Relaxed structures from a DFT study of Sb on Al's site at the Sb core of the 30° Shockley partial in AlSb (F-43m)

They can include metastable forms and reference structures, such as a clean host or a free molecule. Learned potentials proposed many of the starting structures, and made any amorphous part.

The defect in the dipole's cell (Al287Sb289), relaxed in r2SCAN:
576
Lattice="23.3494 -21.4254 1.0394 22.1577 21.4254 -0.9375 0 0 17.4789" pbc="T T T"
Sb 13.611 10.287 -0.425
Al 16.158 11.148 -0.276
Al 31.291 11.135 -0.321
Sb 18.719 6.686 -0.225
Sb 26.3 6.669 -0.181
Al 21.251 7.563 -0.184
Al 28.817 7.553 -0.236
Sb 21.229 10.239 -0.196
Sb 28.786 10.226 -0.238
Al 23.754 11.125 -0.186
Sb 16.19 13.827 -0.242
Al 18.731 14.704 -0.159
Al 26.283 14.693 -0.172
Al 26.372 3.996 -0.121
Sb 23.764 13.801 -0.144
Sb 18.801 17.379 -0.064
Sb 26.321 17.371 -0.084
Al 23.99 0.434 0.042
Al 21.34 18.284 -0.034
Sb 14.129 -0.518 0.078
Sb 21.478 -0.456 0.068
Al 16.584 0.472 0.069
Sb 19.136 -4.024 0.237
Al 21.647 -3.127 0.193
Al 29.269 -3.11 0.248
Sb 34.467 -3.897 0.41
Al 14.141 -3.203 0.375
Al 11.687 -6.877 0.525
Al 34.446 -6.599 0.512
Sb 11.708 -4.241 0.537
Sb 9.137 -7.633 0.656
Al 6.669 -3.145 0.79
Al 37.03 -3.061 0.906
Sb 6.745 -0.447 0.948
Al 4.28 0.491 1.056
Sb 44.911 -0.461 1.168
Al 42.409 0.445 1.233
Sb 4.604 3.152 1.307
Sb 37.198 -0.403 1.367
Al 7.161 4.04 1.367
Sb 12.276 3.367 1.541
Sb 7.233 6.717 1.469
Al 37.577 4.074 1.617
Sb 37.619 6.735 1.66
Al 9.78 7.588 1.659
Al 12.342 11.19 1.743
Sb 35.069 3.257 1.809
Sb 14.898 6.72 1.833
Al 32.581 7.61 1.807
Sb 32.564 10.27 1.838
Al 14.871 4.046 1.88
Sb 30.086 6.675 1.939
Al 17.439 7.581 1.943
Sb 17.43 10.258 1.923
Sb 10.487 -0.627 2.009
Al 30.15 4 2.002
Sb 22.514 6.668 2.01
Al 25.037 7.556 2.004
Sb 25.012 10.232 1.995
Al 19.964 11.134 1.986
Al 27.532 11.12 1.955
Sb 19.985 13.81 2.029
Sb 27.536 13.797 1.994
Sb 32.74 -0.447 2.117
Sb 20.051 3.105 2.054
Sb 27.642 3.108 2.066
Al 22.577 3.994 2.075
Al 22.513 14.7 2.051
Sb 22.572 17.376 2.144
Al 25.096 18.285 2.124
Sb 25.296 -0.458 2.219
Al 27.806 0.437 2.178
Sb 17.706 -0.466 2.322
Al 20.216 0.437 2.251
Sb 20.403 -18.301 2.397
Al 22.92 -17.391 2.356
Sb 22.992 -14.716 2.44
Al 25.518 -13.82 2.443
Sb 22.929 -4.017 2.384
Al 17.881 -3.14 2.426
Al 25.448 -3.127 2.381
Sb 13.01 0.646 2.439
Al 17.973 -13.818 2.51
Sb 17.981 -11.15 2.544
Sb 25.546 -11.143 2.479
Al 20.494 -10.256 2.49
Al 28.077 -10.25 2.518
Sb 20.473 -7.583 2.479
Sb 28.071 -7.573 2.495
Al 22.991 -6.69 2.453
Sb 30.563 -3.998 2.475
Al 33.092 -3.069 2.527
Al 15.432 -6.748 2.573
Al 30.602 -6.673 2.571
Sb 15.393 -4.08 2.557
Al 35.057 0.718 2.617
Sb 33.158 -11.145 2.667
Al 12.934 -10.306 2.686
Sb 12.924 -7.644 2.731
Sb 35.717 -7.539 2.729
Al 10.476 -3.266 2.679
Al 7.892 -6.739 2.856
Sb 7.937 -4.062 2.923
Al 38.27 -6.693 2.973
Al 8.182 0.508 3.026
Sb 38.33 -4.016 3.067
Al 40.894 -3.142 3.169
Sb 3.098 -0.458 3.241
Al 0.6 0.459 3.301
Sb 41.157 -0.474 3.399
Al 38.658 0.398 3.504
Sb 8.489 3.128 3.536
Sb 38.802 3.098 3.752
Al 11.073 3.953 3.825
Sb 11.061 6.651 3.878
Al 36.363 7.599 3.866
Al 33.863 4.174 4.005
Sb 33.823 6.812 3.999
Al 13.6 7.569 4.003
Sb 13.609 10.263 3.953
Al 31.299 11.118 4.044
Sb 16.162 3.055 4.112
Sb 18.695 6.648 4.141
Al 28.821 7.558 4.128
Sb 28.787 10.229 4.13
Al 16.151 11.143 4.097
Sb 16.177 13.826 4.133
Sb 31.418 3.107 4.174
Al 18.716 3.962 4.202
Al 26.371 3.995 4.243
Sb 26.306 6.668 4.185
Al 21.23 7.543 4.186
Sb 21.222 10.224 4.172
Al 23.749 11.119 4.183
Sb 23.77 13.799 4.222
Al 18.718 14.701 4.216
Al 26.292 14.696 4.194
Al 31.516 0.413 4.326
Sb 23.858 3.105 4.266
Sb 18.779 17.377 4.318
Sb 26.357 17.378 4.276
Al 21.316 18.281 4.341
Sb 21.527 -0.459 4.421
Sb 29.014 -0.455 4.408
Al 24.03 0.436 4.393
Sb 24.165 -18.288 4.535
Al 26.699 -17.379 4.543
Al 16.37 0.378 4.501
Al 19.146 -17.406 4.598
Sb 26.78 -14.703 4.631
Al 21.73 -13.826 4.634
Sb 24.258 -7.579 4.646
Sb 19.153 -4.032 4.607
Sb 26.728 -4.018 4.588
Al 21.66 -3.129 4.561
Al 29.253 -3.115 4.626
Sb 19.215 -14.728 4.678
Al 29.317 -13.811 4.691
Sb 21.75 -11.149 4.672
Sb 29.357 -11.129 4.716
Al 16.724 -10.281 4.743
Al 24.273 -10.254 4.661
Sb 16.706 -7.616 4.748
Al 19.211 -6.705 4.669
Al 26.785 -6.691 4.666
Sb 14.213 -11.172 4.84
Al 31.894 -10.229 4.83
Sb 31.914 -7.537 4.779
Sb 34.485 -3.897 4.775
Al 14.17 -3.392 4.833
Al 11.62 -6.747 4.907
Al 34.452 -6.6 4.88
Sb 13.991 -0.808 4.854
Sb 9.12 -7.642 5.027
Sb 11.606 -4.063 4.951
Al 6.727 -3.15 5.147
Al 35.116 0.716 5.233
Al 37.07 -3.095 5.256
Sb 6.996 -0.466 5.25
Al 4.46 0.46 5.379
Sb 44.83 -0.462 5.56
Al 42.33 0.446 5.639
Sb 37.433 -0.471 5.716
Sb 4.637 3.134 5.668
Al 7.188 4.02 5.728
Sb 7.244 6.701 5.833
Al 37.603 4.075 5.957
Sb 37.626 6.735 6.03
Al 9.79 7.572 6.03
Sb 12.389 2.978 6.112
Sb 35.112 3.232 6.133
Al 12.341 11.187 6.113
Sb 14.883 6.647 6.211
Al 32.572 7.617 6.212
Sb 32.559 10.273 6.224
Al 14.915 3.955 6.287
Al 30.138 4.005 6.339
Sb 30.078 6.679 6.308
Al 17.422 7.547 6.31
Sb 17.421 10.23 6.288
Al 27.524 11.104 6.326
Sb 20.048 3.103 6.407
Sb 27.632 3.109 6.434
Al 22.574 3.992 6.434
Sb 22.514 6.665 6.375
Al 25.036 7.55 6.369
Sb 25.005 10.223 6.363
Al 19.956 11.118 6.353
Sb 19.984 13.797 6.392
Sb 27.515 13.775 6.369
Al 22.512 14.694 6.413
Sb 32.957 -0.387 6.469
Sb 22.577 17.371 6.5
Al 25.102 18.286 6.475
Sb 17.779 -0.477 6.628
Sb 25.263 -0.46 6.609
Al 20.267 0.437 6.592
Al 27.762 0.439 6.578
Al 22.907 -17.39 6.729
Sb 20.385 -18.3 6.771
Sb 22.985 -14.714 6.811
Al 25.511 -13.811 6.815
Sb 25.545 -11.135 6.848
Al 22.987 -6.691 6.827
Sb 22.924 -4.018 6.761
Sb 30.587 -3.977 6.839
Al 17.898 -3.151 6.794
Al 25.442 -3.128 6.754
Al 17.978 -13.816 6.879
Sb 17.981 -11.149 6.924
Al 20.494 -10.255 6.864
Al 28.077 -10.242 6.89
Sb 20.47 -7.582 6.858
Sb 28.08 -7.563 6.863
Al 30.614 -6.658 6.938
Al 33.122 -3.035 6.884
Al 12.693 0.369 6.858
Sb 33.162 -11.159 7.036
Al 12.932 -10.318 7.028
Sb 12.93 -7.662 7.036
Al 15.461 -6.822 6.98
Sb 15.452 -4.179 6.985
Sb 35.712 -7.542 7.102
Al 7.867 -6.774 7.234
Al 10.383 -3.295 7.234
Sb 7.869 -4.112 7.326
Al 38.261 -6.692 7.355
Sb 38.31 -4.012 7.465
Sb 3.135 -0.454 7.53
Al 40.872 -3.134 7.552
Al 0.634 0.458 7.615
Al 8.017 0.483 7.569
Sb 10.379 -0.676 7.848
Sb 41.064 -0.459 7.821
Sb 8.458 3.116 7.927
Al 38.557 0.472 7.964
Sb 38.784 3.145 8.137
Al 11.063 3.903 8.23
Sb 11.064 6.613 8.237
Al 36.36 7.601 8.236
Al 33.862 4.051 8.349
Sb 13.608 10.251 8.318
Sb 33.848 6.721 8.358
Al 13.598 7.554 8.367
Al 31.29 11.132 8.418
Sb 16.261 3.105 8.511
Sb 31.383 3.136 8.532
Sb 18.719 6.679 8.511
Al 28.816 7.55 8.502
Sb 21.225 10.234 8.543
Sb 28.785 10.222 8.501
Al 16.152 11.129 8.463
Sb 16.185 13.812 8.497
Al 31.602 0.475 8.612
Sb 23.852 3.105 8.635
Al 18.784 4.005 8.58
Al 26.369 3.996 8.614
Sb 26.299 6.668 8.557
Al 21.249 7.56 8.554
Al 23.75 11.12 8.553
Sb 23.756 13.796 8.594
Al 18.726 14.696 8.579
Al 26.274 14.686 8.565
Sb 29.091 -0.441 8.741
Sb 18.798 17.373 8.674
Sb 26.305 17.363 8.65
Al 21.337 18.28 8.703
Sb 21.495 -0.458 8.812
Al 24.001 0.435 8.783
Al 16.577 0.452 8.805
Sb 24.174 -18.29 8.893
Al 26.707 -17.383 8.896
Al 21.656 -3.128 8.94
Sb 14.13 -0.502 8.946
Al 19.144 -17.401 8.977
Sb 26.781 -14.706 8.99
Al 21.728 -13.824 9.006
Sb 21.753 -11.148 9.043
Al 24.274 -10.25 9.031
Sb 24.264 -7.575 9.015
Al 19.204 -6.703 9.049
Al 26.79 -6.682 9.032
Sb 19.149 -4.028 8.992
Sb 26.738 -4.007 8.954
Al 29.265 -3.105 8.985
Sb 19.212 -14.724 9.053
Al 29.32 -13.821 9.051
Sb 29.356 -11.136 9.081
Al 16.72 -10.304 9.137
Sb 31.909 -7.543 9.147
Sb 34.466 -3.899 9.149
Al 14.154 -3.188 9.095
Sb 14.192 -11.157 9.215
Al 31.893 -10.237 9.194
Sb 16.709 -7.645 9.165
Al 11.688 -6.883 9.264
Al 34.444 -6.602 9.251
Sb 11.721 -4.252 9.285
Sb 9.136 -7.638 9.395
Al 6.649 -3.152 9.524
Al 37.03 -3.063 9.646
Sb 6.702 -0.458 9.679
Al 4.254 0.488 9.785
Sb 44.909 -0.465 9.906
Al 42.408 0.442 9.972
Sb 4.606 3.147 10.044
Sb 37.199 -0.405 10.108
Al 7.172 4.022 10.105
Sb 7.232 6.702 10.208
Al 37.577 4.072 10.359
Sb 37.619 6.732 10.404
Al 9.788 7.554 10.386
Sb 12.429 3.073 10.5
Sb 35.069 3.256 10.55
Al 32.582 7.614 10.548
Al 12.341 11.18 10.477
Sb 14.903 6.684 10.58
Sb 32.566 10.275 10.578
Al 14.956 4.005 10.656
Al 30.149 4.003 10.741
Sb 22.518 6.671 10.748
Sb 30.087 6.678 10.678
Al 17.44 7.568 10.682
Al 25.04 7.555 10.743
Sb 17.427 10.246 10.662
Sb 25.009 10.229 10.734
Al 19.961 11.129 10.725
Al 27.528 11.112 10.694
Sb 27.523 13.784 10.732
Sb 10.443 -0.673 10.769
Sb 20.064 3.113 10.793
Sb 27.641 3.111 10.804
Al 22.587 3.998 10.812
Sb 19.981 13.806 10.768
Al 22.509 14.697 10.789
Sb 32.739 -0.444 10.855
Al 27.81 0.441 10.92
Sb 22.567 17.373 10.883
Al 25.09 18.283 10.862
Sb 25.301 -0.455 10.962
Al 20.239 0.446 10.992
Al 12.822 0.46 11.033
Sb 20.4 -18.304 11.134
Al 22.915 -17.392 11.091
Sb 22.935 -4.017 11.13
Al 25.453 -3.124 11.123
Sb 17.734 -0.452 11.052
Sb 22.988 -14.717 11.178
Al 25.512 -13.818 11.178
Sb 25.542 -11.141 11.215
Al 20.497 -10.257 11.235
Sb 20.479 -7.583 11.227
Sb 28.068 -7.569 11.23
Al 22.995 -6.69 11.197
Sb 30.56 -3.99 11.209
Al 17.881 -3.126 11.169
Al 17.976 -13.828 11.26
Sb 17.988 -11.164 11.305
Al 28.07 -10.246 11.252
Al 15.424 -6.718 11.327
Al 30.597 -6.662 11.299
Sb 15.382 -4.039 11.298
Al 33.091 -3.066 11.264
Sb 33.162 -11.17 11.395
Al 12.936 -10.3 11.429
Al 10.406 -3.287 11.389
Al 35.058 0.718 11.357
Sb 12.924 -7.636 11.475
Sb 35.717 -7.548 11.466
Al 7.875 -6.759 11.593
Al 38.269 -6.698 11.711
Sb 7.891 -4.094 11.659
Al 8.165 0.463 11.745
Sb 38.331 -4.02 11.805
Al 40.895 -3.145 11.908
Sb 3.091 -0.46 11.981
Al 0.596 0.456 12.041
Sb 41.16 -0.477 12.14
Al 38.661 0.396 12.244
Sb 8.486 3.097 12.274
Sb 38.803 3.096 12.492
Al 11.063 3.937 12.604
Sb 11.062 6.643 12.605
Al 36.365 7.603 12.608
Al 33.864 4.177 12.745
Sb 33.825 6.816 12.739
Al 13.601 7.566 12.738
Sb 13.609 10.261 12.689
Al 16.151 11.142 12.835
Al 31.308 11.136 12.784
Sb 16.242 3.12 12.892
Sb 31.418 3.11 12.914
Sb 18.717 6.679 12.885
Sb 26.312 6.673 12.925
Al 21.249 7.561 12.926
Al 28.827 7.567 12.868
Sb 21.229 10.237 12.912
Sb 28.795 10.239 12.869
Al 23.755 11.126 12.923
Sb 16.177 13.825 12.872
Al 26.293 14.698 12.934
Sb 23.863 3.11 13.008
Al 18.78 4.003 12.958
Al 26.376 3.999 12.984
Sb 23.771 13.804 12.962
Al 18.719 14.701 12.956
Sb 26.351 17.379 13.016
Al 24.037 0.441 13.138
Al 31.518 0.415 13.067
Sb 18.781 17.377 13.059
Al 21.319 18.28 13.083
Sb 21.534 -0.453 13.166
Sb 29.016 -0.452 13.15
Al 16.407 0.46 13.197
Sb 24.158 -18.29 13.268
Al 19.148 -17.413 13.34
Al 26.688 -17.378 13.27
Sb 19.152 -4.021 13.349
Sb 26.732 -4.016 13.329
Al 21.662 -3.124 13.303
Sb 13.876 -0.452 13.348
Sb 19.219 -14.737 13.424
Sb 26.772 -14.702 13.364
Al 21.732 -13.828 13.375
Al 29.306 -13.804 13.416
Sb 21.754 -11.151 13.413
Sb 29.352 -11.122 13.445
Al 24.276 -10.255 13.401
Sb 24.262 -7.58 13.388
Al 19.212 -6.694 13.41
Al 26.788 -6.689 13.406
Al 29.255 -3.112 13.366
Al 16.721 -10.264 13.489
Al 31.885 -10.206 13.535
Sb 16.701 -7.593 13.492
Sb 31.91 -7.52 13.501
Sb 34.486 -3.893 13.511
Al 14.102 -3.129 13.468
Sb 14.214 -11.166 13.582
Al 11.629 -6.7 13.64
Al 34.452 -6.596 13.611
Sb 11.598 -4 13.662
Sb 9.133 -7.62 13.763
Al 6.717 -3.151 13.888
Al 37.071 -3.094 13.993
Sb 6.992 -0.466 13.994
Al 35.117 0.717 13.972
Al 4.458 0.461 14.118
Sb 44.836 -0.464 14.306
Al 42.335 0.443 14.382
Sb 4.618 3.138 14.395
Al 7.159 4.034 14.436
Sb 37.434 -0.471 14.455
Sb 7.232 6.717 14.554
Al 37.605 4.075 14.696
Al 9.756 7.654 14.704
Sb 37.628 6.736 14.769
Al 12.341 11.204 14.841
Sb 12.363 3.105 14.888
Sb 35.113 3.233 14.872
Al 14.926 3.996 15.036
Sb 14.89 6.68 14.955
Sb 30.082 6.685 15.048
Al 32.576 7.627 14.951
Sb 17.426 10.245 15.03
Sb 32.564 10.286 14.963
Al 30.14 4.009 15.08
Sb 22.521 6.673 15.117
Al 17.433 7.565 15.053
Al 25.043 7.556 15.109
Sb 25.011 10.229 15.103
Al 19.963 11.127 15.094
Al 27.53 11.111 15.065
Sb 19.988 13.804 15.133
Sb 27.521 13.783 15.108
Sb 32.959 -0.387 15.209
Sb 20.067 3.117 15.164
Sb 27.634 3.112 15.176
Al 22.59 4 15.183
Al 22.517 14.699 15.155
Sb 22.583 17.376 15.244
Al 25.109 18.29 15.22
Sb 17.755 -0.453 15.349
Al 20.257 0.449 15.324
Al 27.765 0.44 15.321
Sb 25.265 -0.459 15.353
Sb 20.388 -18.304 15.512
Al 22.908 -17.392 15.468
Sb 22.926 -4.018 15.5
Al 17.884 -3.126 15.523
Al 25.445 -3.127 15.495
Sb 22.988 -14.716 15.552
Al 17.98 -13.815 15.618
Al 25.512 -13.812 15.553
Sb 25.549 -11.135 15.587
Al 20.497 -10.254 15.603
Al 28.08 -10.24 15.626
Sb 20.473 -7.581 15.595
Sb 28.082 -7.561 15.602
Al 22.991 -6.691 15.567
Sb 15.384 -4.033 15.635
Sb 30.589 -3.976 15.577
Al 33.124 -3.035 15.622
Al 12.637 0.504 15.554
Sb 17.983 -11.146 15.659
Sb 33.147 -11.097 15.739
Al 15.43 -6.714 15.677
Al 30.616 -6.657 15.673
Al 12.935 -10.296 15.764
Sb 12.928 -7.633 15.768
Sb 35.714 -7.529 15.836
Al 7.874 -6.765 15.972
Al 10.384 -3.268 15.958
Al 38.264 -6.685 16.092
Sb 7.875 -4.1 16.064
Sb 38.312 -4.007 16.203
Al 40.874 -3.132 16.292
Sb 3.151 -0.45 16.28
Al 8.023 0.515 16.301
Al 0.645 0.458 16.362
Sb 10.391 -0.641 16.564
Sb 41.065 -0.457 16.562
Sb 8.414 3.161 16.64
Al 38.558 0.473 16.704
Sb 38.787 3.146 16.876
Al 10.938 4.149 16.863
Sb 11.018 6.8 16.913
Al 36.361 7.606 16.972
Al 33.863 4.052 17.087
Sb 33.849 6.723 17.096
Al 13.595 7.6 17.098
Sb 16.243 3.121 17.263
Sb 31.385 3.136 17.272
Al 18.776 4.011 17.327
Al 31.604 0.474 17.352
Sb 23.856 3.105 17.382
Sb 29.094 -0.445 17.482
Sb 24.175 -18.29 17.633
Al 26.706 -17.381 17.634
Al 19.147 -17.4 17.716
Sb 26.783 -14.705 17.729
Al 21.732 -13.824 17.746
Sb 26.741 -4.01 17.695
Sb 19.215 -14.724 17.79
Al 29.321 -13.816 17.786
Sb 21.757 -11.148 17.781
Sb 29.357 -11.132 17.819
Al 24.279 -10.252 17.772
Sb 24.267 -7.577 17.755
Al 19.199 -6.698 17.778
Al 26.794 -6.685 17.774
Sb 14.191 -11.15 17.947
Al 16.711 -10.275 17.851
Al 31.893 -10.228 17.93
Sb 16.689 -7.605 17.851
Sb 31.909 -7.537 17.887
